First-principles data

| compound | space group | theory | result |
|---|---|---|---|
| Pd<sub>7</sub>InBi<sub>2</sub> | I4/mmm | r2SCAN | heat of formation -0.3 eV/atom |
| Co(N<sub>2</sub>H<sub>5</sub>)<sub>2</sub>(SO<sub>4</sub>)<sub>2</sub> | P-1 | r²SCAN+U+rVV10 | Bader partial charge averaged over Co sites 1.45 e; Bader partial charge averaged over N sites -0.80 e; Bader partial charge averaged over H sites 0.50 e; Bader partial charge averaged over S sites 4.07 e; Bader partial charge averaged over O sites -1.42 e |
| Ag<sub>6</sub>Zn<sub>3</sub>Al<sub>2</sub> | R-3m | r2SCAN | mean Ag Bader volume 18.0 Å^3; mean Zn Bader volume 14.4 Å^3; mean Al Bader volume 12.9 Å^3 |
| KAgInF6 | C2, no. 5 | r2SCAN | hole effective mass m<sub>h</sub>* at 14° from [100] 5.0 m_0; effective mass of holes at 14° to the ab-plane normal 42 m_0 |